DFT results

SiH₂I₂ on the hydroxylated (1̄11) facet of monoclinic-phase ZrO₂ bearing 4.5 bridging OH nm⁻², 0.75 intact molecules per nm²
functional: r²SCAN+rVV10
remark: at best metastable, as a reacted form is lower in r2SCAN+rVV10; a bond of the surface opens
shortest bond from adsorbate I to surface Zr: 3.25 Å
shortest bond from adsorbate H to surface Zr: 2.21 Å
shortest bond from adsorbate Si to surface O: 1.78 Å
shortest hydrogen bond (O-H···I, from the surface's H to the acceptor): 2.59 Å
largest change in I-Si bond length on adsorption: 0.361 Å
largest change in Si-H bond length on adsorption: 0.089 Å